Q: What does r2SCAN meta-GGA give for a Ga atom (neighbours O at 1.84, 1.87 and 1.87 Å; H at 1.62 Å; nearest metal Ga at 2.78 Å; 1.62 Å from the defect) at an O vacancy holding one H (charge +1; as H on metal; the missing O was bonded to 1 In and 2 Ga; nearest metals Ga at 1.9 Å, Ga at 2.1 Å, In at 2.2 Å, Ga at 3.6 Å and Ga at 3.6 Å) in amorphous indium gallium oxide with an atomic In:Ga ratio of 1:5 (remark: such values missed their lab check; a learned potential made the glass)?
A: The quadrupole interaction constant C_Q of the ⁷¹Ga nucleus is -13.1 MHz and the asymmetry parameter η of the electric field gradient tensor is 0.85.